DFT results

(100) WIrO4 surface [P-421m], 9.2 Å thick film
functional: DFT-LDA
calculated band gap: 0.22 eV

Au4PbBi [I-4m2], Sn substituting for Bi, under -0.8% of biaxial strain in the (001) plane, 1 in 4
functional: GGA-PBE
density of states within about 0.4 eV of the Fermi level: 0.340 states/eV per atom

In2CO [P3m1], Cl(O), substituted fraction x = 1/9
functional: GGA-PBE
substitution energy: 1.97 eV

Na2Te [Fm-3m]
functional: DFT-LDA
calculated band gap: 2.16 eV

(010) ordered In0.25Al0.75As surface [Cm], 10.2 Å thick film
functional: r²SCAN
electron affinity: 3.83 eV

HfNi3 [R-3m], (0001) surface, 6.3 Å film
functional: r2SCAN+rVV10
surface energy: 2.70 J/m2

(11-20) InGaAlSb3 surface [P3m1], 8.9 Å thick film
functional: HSE
ionization energy: 5.08 eV

K2ClBr [R-3m], (11-20) surface, 4.4 Å film
functional: DFT-LDA
calculated band gap: 4.28 eV